compound; theory; relative energy (fluorite-type polymorph taken as zero) [meV per atom]
Ni2In-type CaF2; r²SCAN+D4; 187.8